Computed values

PBEsol on HSE06 geometries predicts that the Y_Al–Nᵢ pair in AlN (charge +2, spin 1/2, about C1 symmetry, nucleus: N with 1 N at 1.19 Å, 1 Al at 1.88 Å and 1 Y at 2.35 Å, part of the defect and with the most spin) has an isotropic part of the nitrogen-14 hyperfine tensor of 7.60 MHz, a ¹⁴N anisotropic hyperfine constant b (A∥ = a + 2b) of 25.7 MHz, a ¹⁴N nuclear quadrupole coupling constant of 3.97 MHz and an atomic spin population (Voronoi partitioning) of 0.476 electrons.